Crystal	System	Theory	Remark	E<sub>ad</sub> (negative values indicate attraction to the surface) [eV]
MeCHO adsorbed on amorphous SiO2 with 2.1 OSiMe3 and 2.1 OH per nm²	coverage 0.69 per nm², intact	RPBE-D3//r²SCAN+rVV10	not checked against measurements; distant slab atoms move, so it may depend on the cell's size; one small patch, and a learned potential made the glass; the surface is metastable, as it has a lower form; at best metastable, as a reacted form is lower in r2SCAN+rVV10	-0.48
Ti(OiPr)4 adsorbed on Mo(110), with half a layer of O in threefold hollows (2×1)	coverage 0.55 per nm², intact	vdW-DF2	not checked against measurements; at best metastable, as a reacted form is lower in r2SCAN+rVV10	-1.65
HF/Si(100)-(2×1)-Cl (one Cl bonded to each dimer atom)	non-dissociative adsorption, θ = 0.85 nm⁻²	rev-vdW-DF2//r²SCAN+rVV10	not checked against measurements	-0.21
SiH3(NEt2) adsorbed on bare α-Al2O3(0001)	non-dissociative adsorption, θ = 0.73 nm⁻²	rev-vdW-DF2//r²SCAN+rVV10	not checked against measurements; partly dissociated, with a bond stretched by over 18%; at best metastable, as a reacted form is lower in r2SCAN+rVV10	-2.18
dicobalt hexacarbonyl tert-butylacetylene adsorbed on hydroxylated monoclinic HfO2(-111), with 2.3 terminal OH and 2.3 bridging OH per nm²	non-dissociative adsorption, θ = 0.76 nm⁻²	ωB97M-V//r²SCAN+rVV10	not checked against measurements	-1.25
2,2,6,6-tetramethyl-3,5-heptanedione (enol) adsorbed on Si0.5Ge0.5(100)-(2×1), with one H on each dimer atom	coverage 0.41 per nm², intact	ωB97M-V//r²SCAN+rVV10	not checked against measurements; one random arrangement of the alloy; at best metastable, as a reacted form is lower in r2SCAN+rVV10	-0.64
tricarbonyl(2,3-dimethylbutadiene)ruthenium adsorbed on amorphous Si3N4 with 4.3 NH2 and 4.3 NH per nm²	non-dissociative adsorption, θ = 0.86 nm⁻²	RPBE-D3//r²SCAN+rVV10	not checked against measurements; one small patch, and a learned potential made the glass; the surface is metastable, as it has a lower form	-0.74
EtOH adsorbed on bare Ru(0001)	coverage 0.99 per nm², intact	rev-vdW-DF2	the same calculation in r2SCAN+rVV10 missed its lab check	-0.84